DFT results

With DFT (PBEsol), we obtain for Ru₃TiCN₃ (P3m1, trigonal) (at the lattice parameters of TiNb₃CN₃) an average DOS within approximately ±0.2 eV of the Fermi level of 0.803 states/eV per atom.